Computed values

Indium at the mercury position in Cr2HgO4 (Fd-3m) (1 of 4 replaced) was studied in r2SCAN meta-GGA, where its unit-cell parameter a equals 8.706 Å, its average of the 4 shortest interatomic distances from the doping site equals 2.093 Å and its ΔV_atom/V_atom equals -0.123 %.
Within HSE06 hybrid DFT, N substituting for O (2-fold site) in NaInGe2O6 (C2/c) (1 in 24) is found to have a unit-cell parameter a of 10.27 Å, a b of 9.204 Å, a cell parameter along the c axis of 5.626 Å, an average of the 2 shortest interatomic distances from the doping site of 1.850 Å and a ΔV_atom/V_atom of -0.071 %.
C3Ge2Si3 (Amm2) was studied in DFT (PBEsol), where its unit-cell parameter a equals 3.255 Å, its b equals 6.828 Å and its cell parameter along the c axis equals 9.561 Å.
Chlorine at the oxygen position (site 3 of 4) in Cu4GaIn3O8 (P2/m) (1 of 16 replaced) was studied in r2SCAN meta-GGA, where its unit-cell parameter a equals 5.665 Å, its b equals 3.267 Å, its cell parameter along the c axis equals 11.61 Å, its average distance from the impurity site to its closest neighbour equals 2.176 Å and its ΔV_atom/V_atom equals 3.559 %.